First-principles data

1. Rh2Si on β-Ga2O3(100): r2SCAN areal energy density of the interface 1.88 J/m²
2. MoIr3 deposited on AlAs(110): r2SCAN areal energy density of the interface 1.39 J/m²